Computed values

When B1 Co2 Sc1 Si1 (space group Fmm2, orthorhombic) is calculated with BLYP, the density of states within about 0.4 eV of the Fermi level is 0.523 states/eV per atom.

When Al2 Ru1 (space group Pnma, orthorhombic) is calculated with PBEsol, the density of states within about 0.4 eV of the Fermi level is 0.385 states/eV per atom, the shear modulus (Hill average) is 88.12 GPa, the Young's modulus (Hill average) is 226.2 GPa, the energy relative to the I4/mmm structure is 64.18 meV/atom, the Poisson's ratio (Hill average) is 0.283 and the longitudinal speed of sound in a polycrystal is 6.848 km/s.

When Pd1 Pt7 Si4 (space group I-42m, tetragonal) is calculated with PBEsol, the density of states within about 0.4 eV of the Fermi level is 0.279 states/eV per atom, the shear modulus (Hill average) is 77.27 GPa, the Young's modulus (Hill average) is 208.0 GPa, the highest zone-centre vibration of the computed cell is 435.9 cm⁻¹, the energy of mixing from Pt2Si and Pd2Si in the I4/mmm structure is -4.843 meV/atom and the Poisson's ratio (Hill average) is 0.346.

We ran HSE06 on ordered MgMnSn0.75Ge0.25 (space group I4mm, tetragonal) and found that its density of states within about 0.4 eV of the Fermi level is 0.269 states/eV per atom, its spin polarisation near the Fermi level is -16.55 % and its largest spin moment on one atom is 4.351 μB.

When Ge2 S1 Sn1 Te3 (space group Cm, monoclinic) is calculated with HSE06, the density of states within about 0.4 eV of the Fermi level is 0.235 states/eV per atom and the energy of mixing from Ge2SnTe4 and Ge2SnS4 in the C2/m structure is 13.32 meV/atom.

When C1 Si5 Y8 (space group I-4, tetragonal) (-1.2% (001) biaxial strain) is calculated with HSE06, the density of states within about 0.4 eV of the Fermi level is 0.264 states/eV per atom, the energy relative to the unstrained cell is 4.055 meV/atom and the mean in-plane stress, positive in tension is -2.407 GPa.

We ran optB86b-vdW on N2 Nb1 Zr1 (space group P-6, hexagonal) (keeping the ZrWN2 lattice) and found that its density of states within about 0.4 eV of the Fermi level is 0.419 states/eV per atom.

We ran PBEsol on RuIr2 (space group Cmcm) and found that its density of states within about 0.4 eV of the Fermi level is 1.016 states/eV per atom, its Drude plasma energy (mean over directions) is 7.953 eV and its resistivity times mean free path, ρλ (mean over directions) is 4.677 10⁻¹⁶ Ω m².

We ran MGGAC on Mg2 Nb1 O3 (space group C2/m, monoclinic) and found that its density of states within about 0.4 eV of the Fermi level is 0.332 states/eV per atom.

When BaZn2 (space group P6/mmm) is calculated with HSE06, the density of states within about 0.4 eV of the Fermi level is 0.727 states/eV per atom.

When AlB2-type CaSi2 (space group P6/mmm, hexagonal) is calculated with r2SCAN, the density of states within about 0.4 eV of the Fermi level is 0.467 states/eV per atom, the Drude plasma energy (mean over directions) is 6.241 eV, the Drude plasma energy (in the basal plane) is 7.156 eV, the resistivity times mean free path, ρλ (mean over directions) is 10.11 10⁻¹⁶ Ω m² and the resistivity times mean free path, ρλ (in the basal plane) is 7.856 10⁻¹⁶ Ω m².

When ZrW3Se7Te (space group P3m1) is calculated with rVV10, the density of states within about 0.4 eV of the Fermi level is 0.211 states/eV per atom, the shear modulus (Hill average) is 24.68 GPa, the Young's modulus (Hill average) is 62.93 GPa, the elastic constant C11 is 136.9 GPa, the elastic constant C12 is 46.57 GPa and the elastic constant C13 is 12.73 GPa.

When Ag4 Ni1 (space group Fmmm, orthorhombic) is calculated with r2SCAN, the density of states within about 0.4 eV of the Fermi level is 0.655 states/eV per atom and the highest zone-centre vibration of the computed cell is 212.2 cm⁻¹.

We ran rev-vdW-DF2 on W2SnMoS8 (space group P3m1) and found that its density of states within about 0.4 eV of the Fermi level is 0.077 states/eV per atom.

We ran HSE06 on Ag1 Au1 (space group C2/m, monoclinic) and found that its density of states within about 0.4 eV of the Fermi level is 0.224 states/eV per atom.

When ordered RhCo2Al0.5Ga2.5 (space group I4/mmm, tetragonal) is calculated with PBEsol+SOC, the density of states within about 0.4 eV of the Fermi level is 0.480 states/eV per atom, the largest spin moment on one atom is 0.234 μB and the largest orbital moment on one atom, in size is 0.013 μB.

When Hf2 Ir6 Sc3 Zr1 (space group C2/m, monoclinic) is calculated with HSE06, the density of states within about 0.4 eV of the Fermi level is 0.320 states/eV per atom and the energy of mixing from ScHfIr2 and ScZrIr2 in the Cmmm structure is 0.045 meV/atom.

We ran optB86b-vdW on ReSn4 (space group Fmmm) (on the lattice of MnSn4) and found that its density of states within about 0.4 eV of the Fermi level is 0.491 states/eV per atom.

We ran PBEsol on In1 Mg1 Zr2 (space group Cmmm, orthorhombic) and found that its density of states within about 0.4 eV of the Fermi level is 0.823 states/eV per atom.

When Al1 Cu1 (space group P2/m, monoclinic) is calculated with LDA, the density of states within about 0.4 eV of the Fermi level is 0.269 states/eV per atom.

When Fe1 Ni3 (space group I4/mmm, tetragonal) is calculated with r2SCAN, the density of states within about 0.4 eV of the Fermi level is 0.759 states/eV per atom, the spin polarisation near the Fermi level is -62.14 %, the highest zone-centre vibration of the computed cell is 287.6 cm⁻¹ and the largest spin moment on one atom is 3.135 μB. When Fe0.25Ni0.75 (Pm-3m) is measured, the ordered moment is 3.1 μB (single crystal, for Fe, 300 K, atomically ordered, neutron scattering).

We ran WC on Cu3Au-type PtCu3 and found that its density of states within about 0.4 eV of the Fermi level is 0.487 states/eV per atom.

We ran HSE06 on In4 Lu1 S8 Sc1 (space group C2/m, monoclinic) and found that its density of states within about 0.4 eV of the Fermi level is 0.330 states/eV per atom.

When Cd2 Ru1 (space group I4/mcm, tetragonal) (keeping the RuSn2 lattice) is calculated with PBEsol, the density of states within about 0.4 eV of the Fermi level is 0.740 states/eV per atom, the highest zone-centre vibration of the computed cell is 250.6 cm⁻¹, the Drude plasma energy (mean over directions) is 4.636 eV, the Drude plasma energy (in the basal plane) is 4.706 eV, the Drude plasma energy (along c) is 4.492 eV and the resistivity times mean free path, ρλ (mean over directions) is 10.98 10⁻¹⁶ Ω m².

We ran r2SCAN+D3(BJ) on Se8 Sn3 Ti1 (space group P2/m, monoclinic) and found that its density of states within about 0.4 eV of the Fermi level is 0.250 states/eV per atom.

We ran vdW-DF2 on Ti3C2Si MAX phase and found that its density of states within about 0.4 eV of the Fermi level is 0.358 states/eV per atom.

When Ga1 Sb1 Se1 Te2 (space group Cm, monoclinic) is calculated with r2SCAN+D3(BJ), the density of states within about 0.4 eV of the Fermi level is 0.139 states/eV per atom.

We ran PBEsol on TaNbC (space group Cm) and found that its density of states within about 0.4 eV of the Fermi level is 0.435 states/eV per atom, its shear modulus (Hill average) is 140.8 GPa, its Young's modulus (Hill average) is 360.1 GPa, its highest zone-centre vibration of the computed cell is 685.4 cm⁻¹, its energy of mixing from Nb2C and Ta2C in the P-31m structure is -2.685 meV/atom and its Poisson's ratio (Hill average) is 0.278.

When CaNbO3 (space group Imma) is calculated with PBEsol, the density of states within about 0.4 eV of the Fermi level is 0.333 states/eV per atom, the shear modulus (Hill average) is 74.25 GPa, the Young's modulus (Hill average) is 196.0 GPa, the highest zone-centre vibration of the computed cell is 715.5 cm⁻¹, the Poisson's ratio (Hill average) is 0.320 and the longitudinal speed of sound in a polycrystal is 7.536 km/s.

We ran SOGGA11 on Mo1 Nb3 S8 (space group R3m, rhombohedral) (+1.5% (0001) biaxial strain) and found that its density of states within about 0.4 eV of the Fermi level is 0.674 states/eV per atom.

We ran MS-PBEl on W2Mo2Si7Ge (space group I4mm) and found that its density of states within about 0.4 eV of the Fermi level is 0.123 states/eV per atom.

When Nb1 W1 (space group Imma, orthorhombic) is calculated with PBEsol, the density of states within about 0.4 eV of the Fermi level is 0.692 states/eV per atom.